DFT results

With r²SCAN, we obtain for the V_Zr-V_O complex in HZO (Pc) (O site, 2 Hf + 1 Zr neighbours at a mean 2.11 Å, net moment 0 μB at charge +2 and 1 μB at charge +1, metastable form at charge +2) (remark: a lower electronic state was found; one charge would lose its carrier to a band; from an extrapolated curve; such values missed their lab check) a ΔE_rel at q = +2, initial geometry q = +1 of 0.56 eV. Calculations on Ir(Me-amd)(CO)2 adsorbed on Ir(111) precovered with 7.4 Si per nm² (1.61 nm² cell, Me-amd: N,N'-dimethylacetamidinate) with r²SCAN+rVV10//rev-vdW-DF2 (remark: the same calculation in rev-vdW-DF2 missed its lab check on clean surfaces; the surface itself rearranges; it binds differently on the clean surface) yield an adsorption energy difference from the bare surface (positive if weaker) of 0.28 eV.